We ran HSE06 on r2SCAN geometries on an O atom (bonded to 1 Ga and 2 Zn; 4.00 Å from the defect) at an O vacancy holding one H (charge -1; as H on metal; the missing O was bonded to 1 Ga and 2 Zn; nearest metals Ga at 1.7 Å, Zn at 1.9 Å, Zn at 2.1 Å, Ga at 3.2 Å and Ga at 3.6 Å) in amorphous InGaZnO4 (remark: such values missed their lab check; a learned potential made the glass; it may ionize in a larger cell; metals trap two of the electrons, and in HSE06 such forms are almost never as stable as charge +1) and found that its ¹⁷O quadrupolar coupling constant C_Q is 5.52 MHz.